Calculated properties

Within r²SCAN+rVV10, La₄Bi₂SeS (Imma) is found to have a mean La Bader volume of 24.3 Å^3, a mean Bi Bader volume of 44.3 Å^3, a mean Se Bader volume of 33.8 Å^3 and a mean S Bader volume of 30.9 Å^3.

Within r2SCAN, Zr3Cu2AuAl3 (P-62m) is found to have a mean Zr Bader volume of 15.3 Å^3, a mean Cu Bader volume of 22.5 Å^3, a mean Au Bader volume of 31.4 Å^3 and a mean Al Bader volume of 10.8 Å^3.

Ti₂FeIr₂CuAl₂ (P4̄m2) was studied in r2SCAN, where its mean Ti Bader volume equals 9.0 Å^3, its mean Fe Bader volume equals 14.1 Å^3, its mean Ir Bader volume equals 25.8 Å^3, its mean Cu Bader volume equals 14.0 Å^3 and its mean Al Bader volume equals 5.9 Å^3.

Within r²SCAN+rVV10, KV₅Te₈ (C2/m) is found to have a mean K Bader volume of 23.2 Å^3, a mean V Bader volume of 12.0 Å^3 and a mean Te Bader volume of 35.7 Å^3.

Within r2SCAN, ScZrAs (P4/nmm) is found to have a mean Sc Bader volume of 12.8 Å^3, a mean Zr Bader volume of 18.1 Å^3 and a mean As Bader volume of 29.8 Å^3.

C₁₃H₁₂Cl₃N₃Zn (P1̄) was studied in r²SCAN+rVV10, where its mean N Bader volume equals 14.0 Å^3, its mean H Bader volume equals 5.2 Å^3, its mean Zn Bader volume equals 12.5 Å^3, its mean C Bader volume equals 10.0 Å^3 and its mean Cl Bader volume equals 34.9 Å^3.

Pt was studied in r2SCAN, where its mean Pt Bader volume equals 15.3 Å^3.

beta-Mg₂Si was studied in r2SCAN, where its mean Mg Bader volume equals 7.1 Å^3 and its mean Si Bader volume equals 49.4 Å^3.

Within r2SCAN, BaYCuS₃ (P2₁/m) is found to have a mean Ba Bader volume of 26.3 Å^3, a mean Y Bader volume of 14.4 Å^3, a mean Cu Bader volume of 13.0 Å^3 and a mean S Bader volume of 30.0 Å^3.

Ag₃Sn₄Te₈ (C2/m) was studied in r²SCAN+rVV10, where its mean Ag Bader volume equals 20.6 Å^3, its mean Sn Bader volume equals 22.4 Å^3 and its mean Te Bader volume equals 35.0 Å^3.

Within r2SCAN, Sc₂Co₃Al₉ (Cmcm) is found to have a mean Sc Bader volume of 11.5 Å^3, a mean Co Bader volume of 29.1 Å^3 and a mean Al Bader volume of 10.5 Å^3.

Within r²SCAN+rVV10, BiSCl (Pnma) is found to have a mean Bi Bader volume of 22.1 Å^3, a mean S Bader volume of 28.0 Å^3 and a mean Cl Bader volume of 30.0 Å^3.